Calculated properties

Compound & Case & Functional & Remark & Shift of the onset of the O K-edge absorption (relative to the same atom without the defect) [eV] & Shift of the centroid of the O K-edge absorption (relative to the same atom without the defect) [eV] \\
\hline
amorphous Ga-Zn-O with Ga:Zn = 1:2 & O atom (neighbours Ga at 1.86 Å (which has 4 O), Zn at 2.02 Å (3 O), Zn at 2.03 Å (5 O), Zn at 2.15 Å (4 O); 2.67 Å from the defect) at an O vacancy (charge 0; the missing O was bonded to 1 Ga and 3 Zn; nearest metals Zn at 1.5 Å, Ga at 1.7 Å, Zn at 2.2 Å, Zn at 2.2 Å and Zn at 3.3 Å) & LAK with a full core hole on r²SCAN geometries & such values missed their lab check; a learned potential made the glass & -0.66 & -0.10 \\